- (0001) surface of wurtzite CoO bearing 5.7 bridging OH groups per square nanometre, representing cobalt native oxide, reaction Ru(tmm)(CO)3 → C7H5O3Ru* + H* (by C-H scission, and then H2O leaves to the gas; Ru(tmm)(CO)3 = tricarbonyl(trimethylenemethane)ruthenium) at a full inhibitor layer of acetic acid (bound by AcOH + OH* → C2H3O2* + H2O; 5.7 per nm²), less one molecule per cell,, 1.40 nm² supercell: r2SCAN+rVV10 (remark: not checked against measurements) E(adsorbed products) − E(separated reactants) 0.27 eV, overall reaction energy, separated reactants to separated products 1.13 eV
- wz-AlN:Mg,Mo with 12.5% Mg and 4.17% Mo as percentages of all cation sites, fully relaxed, single Al40Mg6Mo2N48 SQS: r2SCAN+rVV10 mean Bader charge on Al atoms 2.50 e, mean Bader charge on Mg atoms 1.69 e, mean Bader charge on Mo atoms 2.27 e, mean Bader charge on N atoms -2.39 e
- amorphous SiO2 with 4.1 OH per nm², reaction Mo(CO)6 → Mo(CO)5* + CO at a full inhibitor layer of butanoic acid (bound by nPrCOOH + OH* → C4H7O2* + H2O; 3.4 per nm²), less one molecule per cell,, 1.45 nm² cell, gas at 10 Pa: transition-state theory on optB88-vdW//r2SCAN+rVV10 (remark: not checked against measurements; one patch of a glass that a learned potential made; the slab has a lower form; with estimated vibrations) log10 of the net rate per site in s⁻¹ at 150 °C, ignoring competing reactions -4.9, log10 of the net rate per site in s⁻¹ at 250 °C, ignoring competing reactions -4.0, log10 of the net rate per site in s⁻¹ at 350 °C, ignoring competing reactions -3.4
- vacuum-separated ZrO2 (010) slab containing 6 cation layers and constructed from the monoclinic structure (space group P21/c), 2 O replaced by 2 F apiece on each surface per 27 Å² cell: r2SCAN+rVV10 (remark: not checked against measurements) surface energy γ (mean of both faces, relative to the crystal and free HF and H2O at 0 K) -1.08 J/m^2, total energy referenced to the monoclinic (P21/c) bulk crystal and isolated HF and H2O at T = 0 K -300.3 meV per cation, reaction energy ΔE_r of the pristine film with HF, releasing H2O, per O replaced by 2 F (negative if favourable) -2.241 eV, vacuum-level difference ΔE_vac between the two sides (absolute value) 0.00 eV, change in ionization potential relative to the bare film (from the bulk VBM, averaged over both surfaces) 0.96 eV
- gas-phase dissociative ionization e⁻ + AlMe2(CH2Ph) → AlMe(CH2Ph) + CH3⁺ + 2 e⁻: r2SCAN-D4//ωB97X-D3(BJ) (remark: not checked against measurements) E_th (thermochemical, 0 K) 13.42 eV
- gas-phase reaction WCl5(NH2) → WCl5 + NH2: PBE0-D3(BJ) (remark: not checked against measurements; spin-orbit coupling is treated only roughly) BDE at 298 K 220.7 kJ mol⁻¹, molar reaction entropy Δ_rS_m at 298 K and 1 bar 169 J/(mol K)
- gas-phase reaction AuMe3(NMe3) → AuMe3 + NMe3: ωB97M-V//PBE0-D3(BJ) (remark: this method missed its lab check) BDE at 298 K 119.5 kJ mol⁻¹, reaction Gibbs free energy at 298 K and 1 bar 66 kJ mol⁻¹, reaction Gibbs free energy at 500 K and 1 bar 31 kJ mol⁻¹, reaction Gibbs free energy at 700 K and 1 bar -3 kJ mol⁻¹
- electron-induced dipolar dissociation (DD) of an isolated Cd(OH) molecule into Cd⁺ and [OH]⁻: PBE0-D3(BJ)//ωB97X-D3(BJ) (remark: not checked against measurements) E_th (thermochemical, 0 K) 8.55 eV
- monoclinic HfO2(010) slab contacted on both sides by TiN(001), with a surplus of 3.7 O atoms nm⁻², N atom (bonded to 4 Ti at 1.94 to 2.32 Å and 1 La at 2.34 Å; bonded to the added La; in the electrode's outer plane) at La on Ti's site (0.5 Å outside the electrode's outer plane) in a stack: r2SCAN ΔSCF (remark: atoms' shifts narrowly missed their lab check; one small model of the interface) E_B(N 1s, with defect) − E_B(N 1s, same atom without defect) -0.53 eV
- the reaction TiBr4* → TiBr3* + Br* on Si-terminated C54-TiSi2(111) precovered with 17.6 Ti per nm², 1.36 nm² cell: harmonic transition-state theory on optB88-vdW//rev-vdW-DF2 (remark: the same calculation in rev-vdW-DF2 missed its lab check on clean surfaces' barriers; may be too fast, as any rise to the separated fragments isn't counted) log10 of the reaction probability per incident gas molecule at 300 °C 0.0
- the gas-phase dissociation MoCl5(NHMe) → MoCl4(NHMe) + Cl: B2GP-PLYP-D3(BJ)//ωB97X-D3(BJ) (remark: not checked against measurements) bond dissociation energy (BDE) at 0 K 1.66 eV
- wurtzite GaN in P63mc, Mn on Ga's site, neutral, 4 unpaired electrons, 1e20 defects/cm³: PBEsol (partly with r2SCAN force constants) + T-matrix and Boltzmann transport (remark: the same calculation in r2SCAN missed its lab check; leaves out scattering by the defect's spin or reorientation; from a small supercell, whose images affect the defect strongly; sensitive to a small gap between the defect's levels) average inverse relaxation time for phonon-defect scattering at 1 THz (mass term only) 0.0022 ns⁻¹, average inverse relaxation time for phonon-defect scattering at 1.5 THz (mass term only) 0.011 ns⁻¹, average inverse relaxation time for phonon-defect scattering at 2 THz (mass term only) 0.037 ns⁻¹, average inverse relaxation time for phonon-defect scattering at 3 THz (mass term only) 0.22 ns⁻¹, average inverse relaxation time for phonon-defect scattering at 4 THz (mass term only) 1.2 ns⁻¹, average inverse relaxation time for phonon-defect scattering at 6 THz (mass term only) 7.1 ns⁻¹
- elementary step RuOF3* + * → RuF3* + O* on Ru(0001): RPBE//rev-vdW-DF2 (remark: this method puts whole depositions too far uphill) energy of reaction with all species adsorbed separately -0.72 eV
- amorphous Al2O3 with 7.2 F per nm², surface Al atom (bonded to F and 3 O, and to F of the adsorbate; 1.3 Å below the adsorbate-free surface's top heavy atom) beside reacted XeF2 (split into Xe (with no bond to the surface) and 2 × F (on Al)), coverage 0.90 per nm²: HSE06 ΔSCF on r2SCAN+rVV10 geometries (remark: its lab check passed, but had no case like this; one small patch, and a learned potential made the glass; the surface is metastable, as it has a lower form; its calibration, in a metal, may not carry over; other products may be lower) binding energy E_b of the aluminum 2p3/2 level with respect to the vacuum level of the surface without adsorbates (calibrated to one measured line) 81.60 eV
- neutral Kr atom interacting with a neutral Ta atom in vacuum, lowest electronic state found, relative to the separated-atom limit: scalar-relativistic Hartree-Fock (remark: not checked against measurements) interaction energy at a separation of 0.8 Å 549.9 eV, interaction energy at a separation of 0.9 Å 346.0 eV, interaction energy at a separation of 1 Å 224.2 eV
- orthorhombic CsHg2 in Imma, No. 74, r2SCAN-optimized geometry with lattice parameters a < b < c: r2SCAN with spin–orbit coupling mean Fermi velocity v_F 4.09 ×10⁵ m/s
- gas-phase dissociative electron attachment e⁻ + PCl2(NEtMe) → PCl(NEtMe) + Cl⁻: r2SCAN-D4//ωB97X-D3(BJ) (remark: not checked against measurements) E_th (thermochemical, 0 K) -0.12 eV
- gaseous P(NMe2), name: (dimethylamido)phosphorus: binary-encounter-Bethe (BEB) theory on Hartree-Fock orbitals with an ωB97M-V threshold (remark: not checked against measurements) maximum total electron ionization cross section σ_max 11.8 Å², electron energy E_max at peak ionization cross section 67 eV
- H_i near the a-Al2O3/a-InGa3Zn2O8 interface, 1.4 Å inside a-InGa3Zn2O8 from interface 2, coordinated by 1 O (q = +1) or 2 Ga (q = -1): r2SCAN (remark: one site in one model; the same calculation in HSE06 missed its lab check) U_eff (q = 0) -3.19 eV
- non-polar orthorhombic HfO2 (space group Pbcn) co-doped with 6.25 cat.% La and 3.12 cat.% Mo, fully relaxed, single Hf29La2MoO64 SQS: r2SCAN+rVV10 CN_eff(La) 6.4, mean bond length around La 2.387 Å, CN_eff(Hf) 5.8, mean bond length around Hf 2.084 Å, CN_eff(Mo) 5.2, mean bond length around Mo 1.897 Å
- 4H-SiC in P63mc, C on Si's site next to P on Si's site, 4H polytype, charge +1, C1 symmetry, local vibrational mode: the 6th highest of 7, mostly of atoms other than the defect's C and P, in a phonon gap: r2SCAN (remark: its lab check passed, but had no case like this) change in harmonic wavenumber when the defect's carbon-12 atom is replaced by carbon-13 -2.3 cm⁻¹, Δω_harm (¹²C→¹³C, one C at 1.68 Å from defect C) -11.6 cm⁻¹
- cleavage of the Si-Cl bond in SiCl2(OH)-Cl by aqueous F⁻, 3 additional explicit H₂O, etchant at 1 mol L⁻¹, associative reaction path: r2SCAN-D4/SMD//B3LYP-D4 (remark: this method missed its lab check; the change with temperature is unreliable) lg(k/s⁻¹) per bond from Eyring theory at 80 °C and c(etchant) = 1 mol/L 6.4
- amorphous In-Ga-Zn oxide (In:Ga:Zn = 2:1:2), O atom (bonded to 1 In, 1 Ga and 2 Zn at 1.89 to 2.19 Å), defect-free, quenched sample 4: HSE06 on r2SCAN geometries (remark: such values missed their lab check; a learned potential made the glass) ¹⁷O C_Q 3.57 MHz
- LiCl⁺ + LiCl⁻ pair formation from an isolated [LiCl]2 molecule under electron impact: ωB97M-V//ωB97X-D3(BJ) (remark: not checked against measurements) E_th (thermochemical, 0 K) 11.38 eV
- monoclinic hafnium dioxide in P2_1/c, No. 14, W_i center: G₀W₀@r2SCAN + r2SCAN relaxation energies (remark: a lower state may be missing; spin-orbit coupling matters here, and is left out; less sure for a partly filled d or f shell; an unsure finite-size correction; the host's gap may be too narrow; not converged with the cell's size; not checked against measurements) trap level E_t − E_v (6+/5+) 1.06 eV, trap level E_t − E_v (3+/2+) 3.22 eV
- Ir(111) under a methylated silica monolayer that faces it with 4 metal-bound oxygens per Si8O12 cell, a model of a low-k dielectric: rev-vdW-DF2 (remark: not checked against measurements; an idealized interface) energy gained as the hydroxylated monolayer bonds to the metal and releases H2 (positive if favorable) -0.248 J/m²
- a-InGaZnO4 cooled at a rate of 270 × 10¹² K/s, Zn atom (bonded to 4 O; to 3 O without the defect; 2.83 Å from the defect) at interstitial H (charge -1; as a hydroxyl; nearest metals Zn at 2.6 Å, Zn at 2.7 Å, Zn at 2.8 Å, In at 2.9 Å and In at 3.3 Å): r2SCAN (remark: not checked against measurements; a learned potential made the glass; metals trap two of the electrons, and in HSE06 such forms are almost never as stable as charge +1; includes a lasting rearrangement of the glass; without the cell's charged background, about 0.2 eV higher per unit of positive charge; with the core hole its sign may differ) initial-state chemical shift of the Zn 1s binding energy from its mean in the defect-free film 0.22 eV, ΔE_B(Zn 1s, initial state) with respect to the same site in the defect-free cell -0.48 eV
- the reaction Co(CH2CHCH2)* + H* → Co* + CH3CHCH2* on Co/Si-terminated CoSi(100): harmonic transition-state theory on optB88-vdW//rev-vdW-DF2 (remark: the same calculation in rev-vdW-DF2 missed its lab check on barriers; the saddle is only one stage's, and another may be higher; DFT didn't follow the whole path; the saddle is mainly another motion than the bond's breaking) log10 of the forward rate coefficient in s⁻¹ per surface site at 200 °C, for unit coverages of the reactants 2.5, log10 of the forward rate coefficient in s⁻¹ per surface site at 300 °C, for unit coverages of the reactants 4.3, log10 of the forward rate coefficient in s⁻¹ per surface site at 400 °C, for unit coverages of the reactants 5.6, log10 of the reverse rate constant in s⁻¹ at 300 °C, per site at unit coverages 8.6
- electron-induced loss of a singly charged iodine cation from gas-phase IrI(CO)3 leaving neutral Ir(CO)3 and 2 free electrons: CCSD(T)//ωB97X-D3(BJ) (remark: not checked against measurements; includes a large, rough spin-orbit shift) E_th (thermochemical, 0 K) 13.27 eV
- amorphous In-Ga-Zn oxide (In:Ga:Zn = 3:1:1), O atom (bonded to 2 In and 2 Zn; 3.57 Å from the defect) at an O vacancy (charge 0; the missing O was bonded to 2 In and 1 Zn; nearest metals In at 1.3 Å, In at 2.2 Å, Zn at 2.8 Å, Ga at 3.2 Å and In at 3.5 Å): HSE06 on r2SCAN geometries (remark: such values missed their lab check; a learned potential made the glass; includes a lasting rearrangement of the glass) ¹⁷O C_Q 2.40 MHz
- amorphous In-Zn oxide (In:Zn = 1:1), In atom (with a share of the trapped electrons; neighbours O at 2.17, 2.20, 2.21, 2.21 and 2.37 Å; nearest metal In at 2.87 Å; 4.89 Å from the defect) at interstitial H (charge -1; as a hydroxyl; nearest metals Zn at 2.5 Å, Zn at 2.6 Å, Zn at 2.7 Å, In at 2.8 Å and Zn at 3.0 Å): HSE06 on r2SCAN geometries (remark: such values missed their lab check, which had only other elements; a learned potential made the glass; it may ionize in a larger cell; metals trap two of the electrons, and in HSE06 such forms are almost never as stable as charge +1; includes a lasting rearrangement of the glass) ¹¹⁵In nuclear quadrupole coupling constant (C_Q) 193 MHz, η_Q 0.25
- one Ca atom on free-standing graphene with a 21.8° tilt boundary of pentagons and heptagons: RPBE on r2SCAN+rVV10 geometries (remark: the same calculation in r2SCAN+rVV10 missed its lab check) E_ads at the most favorable site, referenced to the isolated atom, positive for binding 1.14 eV, transition-state energy relative to the isolated atom, for passage through the sheet 7.92 eV, energy at the global minimum site vs. adatom on the pristine sheet -0.78 eV, transition-state energy of through-layer migration, adatom on the pristine layer as reference 8.27 eV